YLuSi2O7 (C2/m) / PBE / mean Lu-site bond distance (CN = 6) 2.224 Å